crystal, symmetry, functional, result
RuGeSi, P-62m, GGA-PBEsol, density of states N(E) averaged over approximately EF ± 0.2 eV 0.683 states/eV per atom
Ni2FeMgC, "P4/mmm, tetragonal", MACE-MPA-0 (machine-learned potential), lowest zone-center optical phonon frequency (negative if imaginary) 106.6 cm⁻¹
CuAuLu2Ge2, "P3m1, trigonal", r²SCAN, "density of states N(E) averaged over approximately EF ± 0.2 eV 0.141 states/eV per atom; isotropically averaged Drude plasma energy 1.634 eV; unscreened plasma energy in the basal plane 1.847 eV; product of resistivity and electron mean free path, averaged over directions 94.98 10⁻¹⁶ Ω m²; ρ0λ within the basal plane 76.41 10⁻¹⁶ Ω m²"
Al2RbKS4, "Pm, monoclinic", LDA, Γ-point frequency of the computational cell's topmost phonon branch 540.8 cm⁻¹